Computed values

cadmium manganese chloride CdMnCl4 (space group C2/m), 2D sheet, 1 layer thick; DFT-LDA (remark: doubtful); CBM effective mass: 1.02 m0
ordered Mg0.25Zn0.75Cl2 (space group P1); LAK; CBM effective mass: 0.45 m0